Calculated properties

[HSE06 on r²SCAN+rVV10 geometries] (001) slab in vacuum with 6 cation layers cleaved from bulk θ-Al2O3 (space group C2/m), clean slab, indexed to a 11.8 × 2.9 × 5.6 Å bulk cell (remark: this method missed its lab check; the k-mesh can miss a band edge): ionization energy from the bulk VBM averaged over both surfaces = 10.96 eV
[r²SCAN-D4//ωB97X-D3(BJ)] reactant complex of the gas-phase ligand exchange Ru(acac)2(CO)2 + AlH3 → RuH(acac)(CO)2 + AlH2(acac), singlet; acac: acetylacetonate (remark: not checked against measurements): H(298 K) − ΣH(free reactants, 298 K) = -95.1 kJ/mol
[LAK on r²SCAN geometries] amorphous multicomponent oxide with In, Ga and Zn cations in a mole ratio of 2:1:2, O atom (bonded to 1 Ga and 3 Zn at 1.86 to 2.02 Å), pristine, quenched model 6 (remark: such values missed their lab check; a learned potential made the glass): ¹⁷O C_Q = 1.20 MHz
[r²SCAN+rVV10] La_Mo in free-standing monolayer 2H-MoTe2 (remark: not checked against measurements): formation energy when neutral (from double-hcp La and bcc Mo) = -0.21 eV
[r²SCAN on PBEsol geometries] cubic nickel silicide (NiSi2) (Fm-3m, No. 225), cobalt atoms randomly occupying nickel lattice sites, 2.9 defects per 100 lattice sites, i.e. 9% of the Ni sublattice: density of states at the Fermi level = 0.24 states/(eV atom)
[rev-vdW-DF2] (0001) surface of β-Si3N4 bearing 6.0 NH2 and 6.0 NH per square nanometer, band of the bend of CH bonded to two C and Ru (mixed with the C-C stretch of CH2 bonded to two C; the 7th highest in wavenumber of 7 such; 3 modes per cell) at the reacting site after the step Ru(chd)(CO)3 → Ru(chd)(CO)2* + CO (chd = 1,3-cyclohexadiene), simulation cell of 1.5 nm² (remark: not checked against measurements; the product may have lower forms): absolute IR intensity A per cell (E-field perpendicular to the surface) = 33 km/mol
[HSE06] Si dangling bond backed by N_2O, with added Br, in the interface region of Si4O5N2 on a Si(001) substrate, at a depth of 4.1 Å in amorphous Si4O5N2 from interface 1 (remark: one site in one model; shallow levels aren't counted; a lower structure may be missing): Fermi-level-independent charge state within the band gap of Si = 0.00 e
[ωB97X-D3(BJ)] reactant complex of the gas-phase oxidative addition RhCp(CO) + HBr → RhHCpBr(CO), singlet state: entropy minus the summed entropies of the isolated reactants, all at 1 bar and 298 K = -134.1 J/(mol K), Σq_Hirshfeld (atoms of reactant 1) = -0.17 e
[rev-vdW-DF2] SiH3N(CH3)2 adsorbed on Co/Si-terminated CoSi2(110) (remark: this method missed its lab check; an adsorbed state has a lower form, perhaps behind a barrier): Ead (negative = bound) = -0.93 eV, energy of formation from CH4(g), NH3(g), SiH4(g) and H2(g) = 0.69 eV
[r²SCAN+rVV10] MFM capacitor at V = 0 (film: Pca21 Hf0.5Zr0.5O2 (111), both electrodes: Ru (0001)), 6 cation planes thick, ordered alloy, hcp Ru strained to fit the film, abrupt single-domain model, polarization counted from cubic fluorite, with Zr in place of all the outermost cations at its top interface, polarized away from the top interface, planes counted from the interface that the polarization points away from (remark: not checked against measurements): Fermi-level density of states of cation layer 1 = 0.087 per eV per cation, Fermi-level density of states of cation layer 2 = 0.0053 per eV per cation, Fermi-level density of states of cation layer 3 = 0.00026 per eV per cation, Fermi-level density of states of cation layer 4 = 0.00035 per eV per cation, Fermi-level density of states of cation layer 5 = 0.0063 per eV per cation, Fermi-level density of states of cation layer 6 = 0.12 per eV per cation
[HSE06 on r²SCAN geometries] amorphous In-Ga-Zn oxide (In:Ga:Zn = 1:1:2), O atom (bonded to 1 In, 1 Ga and 2 Zn; 3.69 Å from the defect) at interstitial H (charge +1; as a hydroxyl; nearest metals In at 2.7 Å, In at 2.8 Å, Zn at 2.9 Å, Zn at 2.9 Å and Ga at 3.1 Å) (remark: such values missed their lab check; a learned potential made the glass): ¹⁷O C_Q = 2.09 MHz
[GGA-PBEsol] RhAl (Pm-3m), randomly placed Si atoms on Al sites, 2.8 per 100 lattice sites, or 6% of the Al sites: density of states at the Fermi level = 0.34 states/(eV atom)